| Formula | Case | Method | Remark | Result |
|---|---|---|---|---|
| solid W(C5Me5)(CH2SiMe3)O2 (CH2SiMe3 has SMILES C[Si](C)(C)[CH2-]) | molecular crystal, space group Pnma, 4 formula units per primitive cell | PBE0-D4//rev-vdW-DF2 | the same calculation in rev-vdW-DF2 missed its lab check on differences between like compounds | static sublimation energy (no vibrations) 115.0 kJ/mol; sublimation enthalpy at 298 K (estimated as the static energy minus 2RT) 110.0 kJ/mol; D4 dispersion part of the static sublimation energy 117.3 kJ/mol |
| sublimation Ga2(dmae)2Cl4(s) → Ga2(dmae)2Cl4(g) | molecular crystal, space group P21/c, 2 formula units per primitive cell | r²SCAN+rVV10//rev-vdW-DF2 | the same calculation in rev-vdW-DF2 missed its lab check on differences between like compounds | static sublimation energy (no vibrations) 151.2 kJ/mol; sublimation enthalpy at 298 K 146.1 kJ/mol |